* thermal ALD of Al3Sc on Al/Sc-terminated Al3Sc(111) from Sc(N(CH3)2)3, then Al(CH3)3, doses: 10 Pa for 2 s then 100 Pa for 10 s, with 5 s purges: a mean-field microkinetic model on rev-vdW-DF2 (worse than guessing on published processes) (remark: this model missed its lab check; growth from the precursor alone may be false; the model has no sink for the precursor's carbon, so any that stays limits growth; saturation is unsure, as dense layers rebuild the surface; no growth of Al3Sc, with solid ScN favoured; that may be false, as this functional puts deposition too far uphill) net Al growth per cycle (100 °C) 0.00 atoms/nm², net Sc growth per cycle (100 °C) 0.00 atoms/nm²
* thermal ALD of RuAl on Al-terminated RuAl(100) from [RuCl2(CO)3]2, then Al(CH3CH(CH2)CH3)3, doses: 10 Pa for 2 s then 100 Pa for 10 s, with 5 s purges: a mean-field microkinetic model on optB88-vdW//rev-vdW-DF2 (worse than guessing on published processes) (remark: this model missed its lab check; growth from the precursor alone may be false; the model has no sink for the precursor's carbon, so any that stays limits growth; the cycles deposit an excess of the co-reactant's metal, off the film's composition, with solid Al2O3 favoured; the co-reactant alone keeps depositing its own metal) net Al growth per cycle (400 °C) 510000 atoms/nm², net Ru growth per cycle (400 °C) 0.20 atoms/nm²
* thermal ALD of Al3Ti on Al-terminated Al3Ti(110) from TiCpCl3, then Al(CH3)3, then H2, doses: 10 Pa for 2 s then 100 Pa for 10 s then 100 Pa for 10 s, with 5 s purges: a mean-field microkinetic model on r2SCAN+rVV10//rev-vdW-DF2 (worse than guessing on published processes) (remark: this model missed its lab check; the model has no sink for the precursor's carbon, so any that stays limits growth; no growth of Al3Ti, with solid TiC favoured; that may be false, as this functional puts deposition too far uphill) net Al growth per cycle (100 °C) 0.00 atoms/nm², net Ti growth per cycle (100 °C) 0.00 atoms/nm²
* thermal ALD of RhAl on Al/Rh-terminated RhAl(110) from [RhCl(CO)2]2, then Al(CH3)3, doses: 10 Pa for 2 s then 100 Pa for 10 s, with 5 s purges: a mean-field microkinetic model on rev-vdW-DF2 (worse than guessing on published processes) (remark: this model missed its lab check; growth from the precursor alone may be false; the model has no sink for the precursor's carbon, so any that stays limits growth; saturation is unsure, as dense layers rebuild the surface; unlimited, CVD-like growth from an endless supply of gas, with solid C favoured; not yet steady) net Al growth per cycle (400 °C) 0.27 atoms/nm², net Rh growth per cycle (400 °C) 0.27 atoms/nm²
* thermal atomic layer deposition of CoAl from CoCl2, followed by AlCl3 and then H2, on the mixed Al/Co-terminated CoAl(110) surface, doses: 10 Pa for 2 s then 100 Pa for 10 s then 100 Pa for 10 s, with 5 s purges: a mean-field microkinetic model on rev-vdW-DF2 (worse than guessing on published processes) (remark: this model missed its lab check; growth from the precursor alone may be false; saturation is unsure, as dense layers rebuild the surface; no growth of CoAl; that may be false, as this functional puts deposition too far uphill; growth may be false, as a reactant would probably just condense) net Al growth per cycle (100 °C) 0.00 atoms/nm², net Co growth per cycle (100 °C) 0.00 atoms/nm², net Al growth per cycle (200 °C) 0.00 atoms/nm², net Co growth per cycle (200 °C) 0.046 atoms/nm²
* thermal ALD of CuAl2 on Al-terminated θ-CuAl2(001) from [CuCl]3, then Al(C2H5)3, doses: 10 Pa for 2 s then 100 Pa for 10 s, with 5 s purges: a mean-field microkinetic model on rev-vdW-DF2 (worse than guessing on published processes) (remark: this model missed its lab check; growth from the precursor alone may be false; saturation is unsure, as dense layers rebuild the surface; self-limited growth, off the film's composition, with solid C favoured) net Al growth per cycle (100 °C) 0.00 atoms/nm², net Cu growth per cycle (100 °C) 2.2 atoms/nm²
* TiAl thermal ALD (Ti(CH3CH(CH3)O)4/purge/Al(CH3)3/purge/H2/purge) on γ-TiAl(110) with Al termination, doses: 10 Pa for 2 s then 100 Pa for 10 s then 100 Pa for 10 s, with 5 s purges: a mean-field microkinetic model on RPBE//rev-vdW-DF2 (worse than guessing on published processes) (remark: this model missed its lab check; the model has no sink for the precursor's carbon, so any that stays limits growth; saturation is unsure, as dense layers rebuild the surface; the cycles deposit an excess of the co-reactant's metal, with solid C favoured; the co-reactant alone keeps depositing its own metal) net Al growth per cycle (400 °C) 2.2 atoms/nm², net Ti growth per cycle (400 °C) 0.00 atoms/nm²
* NiAl film growth from [Ni(acac)2]–Al(CH3)2Cl–H2 thermal ALD cycles on NiAl(110) terminated by both aluminum and nickel, doses: 10 Pa for 2 s then 100 Pa for 10 s then 100 Pa for 10 s, with 5 s purges, acac: acetylacetonate: a mean-field microkinetic model on r2SCAN+rVV10//rev-vdW-DF2 (worse than guessing on published processes) (remark: this model missed its lab check; the model has no sink for the precursor's carbon, so any that stays limits growth; saturation is unsure, as dense layers rebuild the surface; no growth of NiAl, with solid Al2O3 favoured; that may be false, as this functional puts deposition too far uphill; not yet steady) net Al growth per cycle (100 °C) 0.00 atoms/nm², net Ni growth per cycle (100 °C) 0.030 atoms/nm²
* three-step thermal ALD of Al3Ta with Ta(CH3)3Cl2, Al(CH3)3 and H2 pulses, in that order, on Al-terminated Al3Ta(110), doses: 10 Pa for 2 s then 100 Pa for 10 s then 100 Pa for 10 s, with 5 s purges: a mean-field microkinetic model on RPBE//rev-vdW-DF2 (worse than guessing on published processes) (remark: this model missed its lab check; growth from the precursor alone may be false; the model has no sink for the precursor's carbon, so any that stays limits growth; saturation is unsure, as dense layers rebuild the surface; no growth of Al3Ta; that may be false, as this functional puts deposition too far uphill) net Al growth per cycle (100 °C) 0.00 atoms/nm², net Ta growth per cycle (100 °C) 0.00 atoms/nm², net Al growth per cycle (200 °C) 0.00 atoms/nm², net Ta growth per cycle (200 °C) 0.00 atoms/nm²
* thermal ALD process for IrAl with IrF6 as the first precursor and AlH(CH3)2 as the second reactant on Al- and Ir-co-terminated IrAl(110), doses: 10 Pa for 2 s then 100 Pa for 10 s, with 5 s purges: a mean-field microkinetic model on r2SCAN+rVV10//rev-vdW-DF2 (worse than guessing on published processes) (remark: this model missed its lab check; some by-products' volatility is assumed; saturation is unsure, as dense layers rebuild the surface; no growth of IrAl, with solid AlF3 favoured; that may be false, as this functional puts deposition too far uphill; a gap in growth may be false, as a full layer can jam in the model) net Al growth per cycle (300 °C) 0.00 atoms/nm², net Ir growth per cycle (300 °C) 0.00 atoms/nm²